DFT results

aqueous speciation reaction [Ti(OH)4(H2O)2] + Cl⁻ + H⁺ = [TiCl(OH)3(H2O)2] + H2O | PBE0-D3(BJ)/SMD//B3LYP-D4 with no outer waters and a literature proton hydration energy (remark: not checked against measurements, and ωB97M-V/SMD's mean absolute error on binding constants is 8.1 log units) | decimal logarithm of the equilibrium constant K at 25 °C 11.6
a free-standing (100) film of 6 cation layers cut from polar orthorhombic (Pca21) ZrO2, polar axis c, with 2 NH3 taken up on each face per 26 Å² cell | r2SCAN+rVV10 (remark: the same calculation in HSE06 missed its lab check; sensitive to the arrangement of H; the k-mesh can miss a band edge) | mean bulk-based ionization potential (IP) of the top and bottom surfaces 4.31 eV
reaction Ru(EtCp)2* + O* → Ru(EtCp)* + cyclo[C(CH2CH3)(O)CHCHCHCH]* on Ru(0001) precovered with 5.0 O per nm², 1.59 nm² cell | rev-vdW-DF2 (remark: this method missed its lab check on clean surfaces' barriers; the clean surface's value is doubtful; DFT didn't follow the whole path; the clean surface's cell may differ in width; it binds differently on the clean surface) | transition-state destabilisation relative to the clean surface, both energies referenced to the gas (positive = less stable) 1.58 eV
H at an interstitial site in amorphous In-Zn oxide (In:Zn = 1:1 at. ratio), 162-atom sample no. 2 | HISS + transition-state theory with r2SCAN prefactors (remark: a learned potential made the glass; the activation energy is too high, to judge by measurements) | activation energy for defect diffusion (charge +1, 100–400 °C) 1.31 eV | log D0 (base 10, D0 in cm²/s) from the Arrhenius relation D = D0 exp(-Ea/kT), q = +1, 100 to 400 °C -1.4
gas-phase ion-pair formation e⁻ + GaMe2I → GaMeI⁺ + CH3⁻ + e⁻ | ωB97M-V//ωB97X-D3(BJ) (remark: not checked against measurements) | 0 K thermochemical limit for the reaction 9.79 eV
Al3Sc in Pm-3m, randomly placed Al atoms on Sc sites, 5.8 per 100 lattice sites, or 23% of the Sc sites, atoms at rest, averaged over directions | PBEsol + Kubo-Greenwood (remark: not checked against measurements) | residual electrical resistivity 44.2 μΩ-cm | concentration-normalised residual resistivity of the defects 7.7 μΩ cm per % of sites
corundum-type gallia, P replacing Ga, charge +2, no free-carrier scattering, 1e20 defects/cm³ | PBEsol (partly with r2SCAN force constants) + T-matrix and Boltzmann transport (remark: the same calculation in r2SCAN missed its lab check on dopants that give free carriers) | average phonon-defect scattering rate at 1.5 THz due to the mass difference only 0.082 ns⁻¹ | average phonon-defect scattering rate at 2 THz due to the mass difference only 0.27 ns⁻¹ | average phonon-defect scattering rate at 3 THz due to the mass difference only 1.6 ns⁻¹ | average phonon-defect scattering rate at 4 THz due to the mass difference only 8.4 ns⁻¹ | average phonon-defect scattering rate at 6 THz due to the mass difference only 29 ns⁻¹ | average phonon-defect scattering rate at 8 THz due to the mass difference only 36 ns⁻¹
180° domain wall on (100) in polar orthorhombic (Pca21) Hf0.5Zr0.5O2, with the tetragonal pattern reversed and the polar layers in register, cations ordered in planes that alternate along a | HSE06 on r2SCAN+rVV10 geometries (remark: not checked against measurements) | calculated energy gap (of a single domain, on the supercell's k-mesh) 5.73 eV | calculated energy gap (with the walls, on the supercell's k-mesh) 5.75 eV | VBM shift relative to a single domain -0.03 eV | conduction-band edge shift relative to a single domain -0.02 eV
bare, unpassivated (0001) surface of the α polymorph of Al2O3, I atom (bonded to Hf, and to Al of the surface; one of 3 alike) of intact adsorbed HfI4, coverage 0.73 per nm² | r2SCAN ΔSCF on r2SCAN+rVV10 geometries (remark: not checked against measurements; at best metastable, as a reacted form is lower) | I 3d5/2 CLS vs. Hf-bonded I in gas-phase HfI4 -1.38 eV | I 3d5/2 initial-state shift vs. Hf-bound I in HfI4(g) -0.59 eV | final-state contribution to the I 3d5/2 core-level shift relative to I bonded to Hf in gas-phase HfI4 -0.79 eV
ruthenium monoaluminide in Pm-3m, O trapped at a vacancy of Al, O next to 2 Al and 2 Ru, one Ru atom moved from its own site to a site of Al, including the vacancy's formation, O taken from H2O with release of H2, removed Al referred to the pure element | RPBE on rescaled r2SCAN geometries (remark: not checked against measurements) | heat of solution without zero-point correction 4.65 eV | dissolution energy with r2SCAN zero-point correction 4.43 eV
amorphous gallium-zinc oxide (5:1 Ga:Zn), H atom (neighbours Ga at 2.04 Å (which has 4 O), Ga at 2.14 Å (4 O); nearest O at 2.00 and 2.09 Å) with the most spin in its sphere at interstitial H (charge 0; as H on metal; nearest metals Ga at 2.0 Å, Ga at 2.1 Å, Ga at 2.3 Å, Ga at 2.5 Å and Ga at 3.0 Å) | HSE06 on r2SCAN geometries (remark: a learned potential made the glass; this form is never the stable one in HSE06) | site-projected s spin magnetisation (PAW sphere) 0.294 electrons
zinc-blende InAs in F-43m, Y on In's site, neutral | PBEsol | radial distance R of the 4 nearest As atoms from Y 2.75 Å